Computed values

Task: estimate the r2SCAN result for the CrTa<sub>17</sub>N<sub>9</sub>(1-11) surface (P1).
Answer: E<sub>surf</sub> 3.01 J m⁻²

Q: What does r²SCAN+rVV10 give for RuWO<sub>6</sub> (P2)?
A: The formation energy from the elements is -1.58 eV/atom.

Task: estimate the r2SCAN result for Zr<sub>2</sub>(BO<sub>4</sub>)(PO<sub>4</sub>) (I-4).
Answer: formation energy from the elements -2.98 eV/atom

Q: What does r2SCAN give for Zn5O4 (Pmc21)?
A: The formation energy from the elements is -1.43 eV/atom.

Q: What does r²SCAN+rVV10 give for RbMnP (I4/mmm)?
A: The average volume per atom is 32.1 Å³/atom.

Q: What does r2SCAN give for Co4Sn5 (P-4c2)?
A: The formation energy from the elements is 0.18 eV/atom.

Task: estimate the r2SCAN result for BaTi<sub>2</sub>Te<sub>4</sub> (C2/m).
Answer: density 5.44 g/cc, E<sub>hull</sub> (compound itself excluded from the hull) 74 meV atom⁻¹, cohesive energy per atom 4.07 eV/atom and density of states at the Fermi level 0.17 per eV per atom

Q: What does r2SCAN give for AlSi (P2/m)?
A: The magnetization M is 0.00 μ_B/atom.